Simulation summary

Crystal & Symmetry & Functional & Result \\
\hline
tetragonal FrMg4Bi2Sb & P4/mmm, tetragonal & HSE06 & computed smallest direct gap 1.34 eV; computed band gap in the presence of spin-orbit coupling 0.78 eV; computed spin-orbit-corrected direct band-gap energy 0.78 eV \\
cubic LiInRh4O8 & F-43m, cubic & r2SCAN & K/μ 3.37; longitudinal wave velocity 5.82 km s⁻¹; transverse elastic wave velocity v_t 2.68 km s⁻¹; v_m 3.02 km s⁻¹; T_Debye 398 K; minimum phonon thermal conductivity 1.2 W/m·K \\
tetragonal Mg3MnPd12 & P4/mmm, tetragonal & r2SCAN & formation energy -0.44 eV/atom \\
Y8Sn3BiTe4 & R-3m & r²SCAN+rVV10 & mean Bader charge on yttrium atoms 1.69 e; mean Bader charge on tin atoms -2.00 e; mean Bader charge on bismuth atoms -1.73 e; mean Bader charge on tellurium atoms -1.45 e \\
Cs5In(P2Se6)2 & P42/m & r²SCAN+rVV10 & ab-plane hole mass 6.6 m_e; m*_h,∥c 0.71 m_e \\
orthorhombic Ca4IrZn3 & Pmm2, orthorhombic & r2SCAN & 5d orbital population per Ir atom (occupied states) 8.8; Ir 5d-band center vs. E_F (occupied states) -1.91 eV; 3d orbital population per Zn atom (occupied states) 10; Zn 3d-band center vs. E_F (occupied states) -7.35 eV \\
monoclinic La4Mg3Rh2 & P2/m, monoclinic & r2SCAN & ω_p 2.60 eV; Fermi velocity v_F (rms) 3.39 ×10⁵ m/s; resistivity–mean free path product (ρλ) 26.1 ×10⁻¹⁶ Ω m²; smallest principal plasma frequency 1.87 eV; Drude plasma energy (maximum over directions) 3.25 eV; resistivity scaling figure of merit ρλ for the best axis 17.0 ×10⁻¹⁶ Ω m² \\
cubic CePtBi & F-43m, cubic & r²SCAN+rVV10 & atomic volume 26.6 Å³ per atom \\
orthorhombic Ti6Co5Pt & Immm, orthorhombic & r2SCAN & magnitude of the Co spin magnetic moment with spin-orbit coupling 1.51 μ_B; total spin magnetization with SOC 6.06 μB per formula unit \\
La2PtZnIn & P21/m & r2SCAN & ω_p 2.37 eV; Fermi velocity v_F (rms) 3.11 ×10⁵ m/s; resistivity–mean free path product (ρλ) 29.6 ×10⁻¹⁶ Ω m²; smallest principal plasma frequency 1.98 eV; Drude plasma energy (maximum over directions) 2.84 eV; resistivity scaling figure of merit ρλ for the best axis 22.3 ×10⁻¹⁶ Ω m² \\
hexagonal Mg6RhSb2 & P-62m, hexagonal & r2SCAN & volume-specific absorption cross-section σ_abs/V of a small sphere in H₂O (400–700 nm) 18 μm²/μm³; volume-specific absorption cross-section σ_abs/V of a small sphere in H₂O (700–1350 nm) 8.2 μm²/μm³ \\
orthorhombic RbGd2Ag3Te5 & Cmcm, orthorhombic & r²SCAN+rVV10 & VBM-referenced center of mass of the occupied Gd 4f partial DOS -5.62 eV; 5s orbital population per Te atom (occupied states) 1.8; VBM-referenced center of mass of the occupied Te 5s partial DOS -11.04 eV; 5p orbital population per Te atom (occupied states) 4.7; VBM-referenced center of mass of the occupied Te 5p partial DOS -2.46 eV \\
rhombohedral Tl2BaSe2 & R-3m, rhombohedral & r²SCAN shifted to the HSE06 gap + spin-orbit coupling & n_o(589 nm) 3.43; real part of the refractive index for E ∥ c at 589 nm 3.32 \\
trigonal Rb3YbV2O8 & P-3m1, trigonal & r2SCAN & average Bader volume per Rb atom 25.2 Å^3; average Bader volume per Yb atom 12.3 Å^3; average Bader volume per V atom 7.4 Å^3; average Bader volume per O atom 17.3 Å^3 \\
hexagonal dibarium silicide & P-62m, hexagonal & r2SCAN & volume-specific absorption cross-section σ_abs/V of a small sphere in H₂O (400–700 nm) 17 μm²/μm³; volume-specific absorption cross-section σ_abs/V of a small sphere in H₂O (700–1350 nm) 3.6 μm²/μm³ \\
cubic LaVF6 & Fm-3m, cubic & r²SCAN+U & computed bandgap energy 1.75 eV \\
Na2Hf(OH)6 & R-3 & r²SCAN+rVV10 & shear modulus G 25.0 GPa; Young's modulus E 61.4 GPa; negative ratio of transverse to axial strain 0.23; ρ 3.84 g/cm3; bulk modulus 37.0 GPa; A_U 0.34 \\
monoclinic Ti6WGa5 & C2/m, monoclinic & r2SCAN & DOS(E_F) 0.74 per eV per atom \\
monoclinic HgZn2Te3 & Cc, monoclinic & r²SCAN+rVV10 & effective hole mass 7° away from the [101] direction 0.41 m_e; effective hole mass 7° away from the [10−1] direction 0.50 m_e; hole eff. mass (b direction) 0.66 m_e \\
Ba2Ir3As4 & Fmmm & r2SCAN & bulk modulus B 50 GPa \\
monoclinic Cs2ThSnTe4 & P2/m, monoclinic & r²SCAN+rVV10 & closest Th–Te contact distance 3.11 Å; closest Sn–Te contact distance 3.20 Å; closest Cs–Te contact distance 3.77 Å \\
rhombohedral Y2InS & R3m, rhombohedral & r²SCAN+rVV10 & mean Bader charge on yttrium atoms 1.54 e; mean Bader charge on indium atoms -1.33 e; mean Bader charge on sulfur atoms -1.75 e \\
tetragonal Zr9In2Sn & P4/mmm, tetragonal & r2SCAN & DOS(E_F) 0.64 per eV per atom \\
monoclinic Li4Co3Mn(PO4)4 & Pm, monoclinic & r²SCAN+U & average Bader volume per Li atom 3.1 Å^3; average Bader volume per Co atom 9.7 Å^3; average Bader volume per Mn atom 10.1 Å^3; average Bader volume per P atom 2.8 Å^3; average Bader volume per O atom 14.1 Å^3 \\